PBE run on CdHg3STe3 [Pmm2], +2.25% uniaxial strain along [100], other dimensions held finished: lowest Γ-point phonon frequency excluding acoustic modes (imaginary reported as negative) = 11.03 cm^-1
MACE-MPA-0 (machine-learned potential) run on Co3Ir3MoTa [Amm2, orthorhombic] finished: lowest Γ-point phonon frequency excluding acoustic modes (imaginary reported as negative) = 90.80 cm^-1
SevenNet-l3i5 (machine-learned potential) run on ScCsSeTe [Pmm2, orthorhombic] finished: lowest Γ-point phonon frequency excluding acoustic modes (imaginary reported as negative) = 32.47 cm^-1
LDA run on AlB2N3 [P63mc, hexagonal], +1% biaxial strain in the (0001) plane finished: lowest Γ-point phonon frequency excluding acoustic modes (imaginary reported as negative) = 124.3 cm^-1, direction-averaged optical dielectric constant = 4.833
PET-OMat-S (machine-learned potential) run on NiAgZr2 [P4/mmm, tetragonal] finished: lowest Γ-point phonon frequency excluding acoustic modes (imaginary reported as negative) = 95.38 cm^-1
LDA run on 1T-HfSe2 finished: lowest Γ-point phonon frequency excluding acoustic modes (imaginary reported as negative) = 103.2 cm^-1
PET-OMat-S (machine-learned potential) run on RuLiP [P-62m, hexagonal] finished: lowest Γ-point phonon frequency excluding acoustic modes (imaginary reported as negative) = 160.0 cm^-1
PBEsol run on MgZn4O5 [C2/m] finished: lowest Γ-point phonon frequency excluding acoustic modes (imaginary reported as negative) = 122.2 cm^-1, direction-averaged optical dielectric constant = 4.914, polarization-averaged long-wavelength refractive index = 2.217
LDA run on fluorite-type CoSi2 [Fm-3m, cubic], +0.5% uniaxial strain along [111] finished: lowest Γ-point phonon frequency excluding acoustic modes (imaginary reported as negative) = 347.0 cm^-1
PET-OMAD-S (machine-learned potential) run on Hf4ZrC5 [R-3m] finished: lowest Γ-point phonon frequency excluding acoustic modes (imaginary reported as negative) = 80.57 cm^-1
PET-MAD-S 1.6 (machine-learned potential) run on Au3InGa2C3 [P-62m] finished: lowest Γ-point phonon frequency excluding acoustic modes (imaginary reported as negative) = 17.46 cm^-1
MACE-MPA-0 (machine-learned potential) run on ordered HfSi0.5Ge0.5O4 [Pmmm, orthorhombic] finished: lowest Γ-point phonon frequency excluding acoustic modes (imaginary reported as negative) = -76.75 cm^-1